Calculated properties

- clean monoclinic HfO2(-111) slab, C atom (in CF; bonded to F, and to O and Hf of the surface) of reacted CF2 (split into CF (on Hf and O) and F (on Hf)), surface concentration Γ = 0.76 nm⁻²: PBEsol ΔSCF on r2SCAN+rVV10 geometries (remark: its lab check passed, but had no case like this; other products may be lower; less sure, as electrons probably drifted into a level that the hole pulls down) C 1s binding energy (referenced to the vacuum level of the adsorbate-free surface, calibrated to one measured line) 293.54 eV
- (0001) face of beta-Si3N4 with surface densities of 6.0 nm⁻² F and 6.0 nm⁻² NH, C atom (bonded to 3 H and Al; one of 2 alike) of intact adsorbed AlMe2Cl, surface concentration Γ = 0.67 nm⁻²: HSE06 ΔSCF on r2SCAN+rVV10 geometries (remark: its lab check passed, but had no case like this) C 1s binding energy (referenced to the vacuum level of the adsorbate-free surface, calibrated to one measured line) 288.52 eV
- α-cristobalite SiO2 (101) with silanol number αOH = 4.9 nm⁻² (single silanols), C atom (in C10H26MoN3O; bonded to N and 3 C; one of 2 alike) of the adsorbed product of the step O-Mo(NtBu)2(NMe2)* + H2O → O-Mo(NtBu)(NHtBu)(NMe2)(OH)* (earlier: Mo(NtBu)2(NMe2)2 binds at O-H and loses NMe2 as HNMe2), surface concentration Γ = 0.61 nm⁻²: HSE06 ΔSCF on r2SCAN+rVV10 geometries (remark: its lab check passed, but had no case like this; the product may have lower forms) C 1s binding energy (referenced to the vacuum level of the adsorbate-free surface, calibrated to one measured line) 291.78 eV
- NH/TiN(111) (1 ML, bulk-continuation N sites), C atom (bonded to H, O and 2 C) of intact adsorbed AlMe2(OiPr), surface concentration Γ = 1.08 nm⁻²: r2SCAN ΔSCF on r2SCAN+rVV10 geometries (remark: its lab check passed, but had no case like this; an idealized termination; the hole is probably overscreened in this small cell) C 1s BE (vs. EF, one-point calibration to experiment) 287.18 eV
- surface-hydroxylated anatase TiO2(001) (4.7 OH_t/nm²), C atom (bonded to 2 H and 2 C; one of 2 alike) of intact adsorbed BuPO3H2, surface concentration Γ = 0.78 nm⁻²: r2SCAN ΔSCF on r2SCAN+rVV10 geometries (remark: its lab check passed, but had no case like this; the real surface's full reconstruction is left out) C 1s binding energy (referenced to the vacuum level of the adsorbate-free surface, calibrated to one measured line) 290.47 eV
- OH-terminated amorphous Al2O3 (7.2 OH nm⁻²), C atom (in a molecule with no bond to the surface; bonded to 3 H and C; one of 2 alike) of intact adsorbed tricarbonyl(2,3-dimethylbutadiene)ruthenium, surface concentration Γ = 0.90 nm⁻²: HSE06 ΔSCF on r2SCAN+rVV10 geometries (remark: its lab check passed, but had no case like this; one small patch, and a learned potential made the glass; the surface is metastable, as it has a lower form) C 1s binding energy (referenced to the vacuum level of the adsorbate-free surface, calibrated to one measured line) 290.35 eV
- Ru(0001), with a quarter layer of O in hcp hollows (2×2), C atom (bonded to H and 2 C, and to O of the surface) of intact adsorbed CpH, coverage 0.99 per nm²: PBEsol ΔSCF on r2SCAN+rVV10 geometries (remark: its lab check passed, but had no case like this; a bond of the surface opens) C 1s BE (vs. EF, one-point calibration to experiment) 285.70 eV
- hydroxylated monoclinic ZrO2(-111), with 4.5 bridging OH per nm², C atom (bonded to 2 O and C) of intact adsorbed EtCOOH, coverage 0.75 per nm²: PBEsol ΔSCF on r2SCAN+rVV10 geometries (remark: its lab check passed, but had no case like this; at best metastable, as a reacted form is lower; a bond of the surface opens; less sure, as electrons probably drifted into a level that the hole pulls down) C 1s binding energy (referenced to the vacuum level of the adsorbate-free surface, calibrated to one measured line) 293.42 eV